With r2SCAN molecular dynamics, we obtain for the recoil ejection of Cl from the surface of Si0.5Ge0.5(100)-(2×1), with one Cl on each dimer atom (kick along the outward normal to the Cl atom, which has 1 Cl-Si bond to the surface and lies 0.11 Å below the highest atom, 1.22 nm² cell at 0 K, one trajectory after a recoil of 5.278 eV) an upward displacement of the Cl atom at 10.02 fs of 0.52 Å, an upward displacement of the Cl atom at 22.23 fs of 1.05 Å, an upward displacement of the Cl atom at 37.58 fs of 1.57 Å, an upward displacement of the Cl atom at 58.19 fs of 2.08 Å and an upward displacement of the Cl atom at 82.04 fs of 2.52 Å.